First-principles data

## the aqueous oxidation of the Ge-H bond of GeH(GeH3)2-H (a cluster model of germanium) by peracetic acid, 3 further explicit waters, etchant at 1 mol/L, one-step oxidation
ωB97M-V/SMD//B3LYP-D4 results
remark: this method missed its lab check
E_el(reactant complex) − E_el(separated reactants): -33.6 kJ/mol
product complex (PC) electronic energy relative to infinitely separated reactants: -400.0 kJ/mol

## aqueous cleavage of the Si-N bond of SiH2(NH2)-NHSiH3 (a cluster model of hydrogen-rich nitride or polysilazane) by F⁻, 1 M etchant, 3 more waters treated explicitly, associative channel
ωB97M-V/SMD//B3LYP-D4 results
remark: this method missed its lab check
E_el(reactant complex) − E_el(separated reactants): -38.6 kJ/mol
electronic energy of the Si–F bond-forming first transition state with respect to the separated reactants: -23.3 kJ/mol
electronic energy ΔE of the first intermediate (an adduct) with the separated reactants as zero: -48.8 kJ/mol
ΔE_elec of the H-transfer transition state TS2 vs. separated reactants: -20.4 kJ/mol
electronic energy of the addition intermediate Int2 relative to the separated-reactant asymptote: -43.2 kJ/mol
electronic energy at the third saddle point (forming Si···O bond) with the separated reactants taken as zero: -9.2 kJ/mol